Simulation summary

r2SCAN+rVV10 predicts that rutile-phase TiO2 containing 1 Bi and 1 Ta in place of Ti atoms per 8 formula units (lowest-energy arrangement identified, zero stress, space group Cm (No. 8)) (remark: not checked against measurements) has a calculated band gap of 1.73 eV.

HSE06 on r2SCAN+rVV10 geometries gives P42/nmc tetragonal ZrO2 containing 6.25% yttrium and 6.25% tantalum on the metal sites (epitaxial constraint: polar phase (001), biaxial strain 0%, orientation of lowest energy for this phase, 1 SQS, Zr28Y2Ta2O64) (remark: not checked against measurements) a calculated band gap (counting any defect levels) of 5.56 eV.

HSE06 predicts that monoclinic P21/c Hf0.5Zr0.5O2 with 6.25% cation-site Ga doping and 1.56% of O sites vacant for charge compensation (σ = 0, single SQS configuration, Hf15Zr15Ga2O63) (remark: not checked against measurements) has a calculated band gap (counting any defect levels) of 5.42 eV.

PBEsol gives monoclinic P21/c ZrO2 with 12.5% cation-site Y doping and 3.12% of O sites vacant for charge compensation (epitaxial constraint: polar phase (111), biaxial strain +2%, orientation of lowest energy for this phase, 1 SQS, Zr28Y4O62) (remark: not checked against measurements) a calculated band gap (counting any defect levels) of 3.56 eV.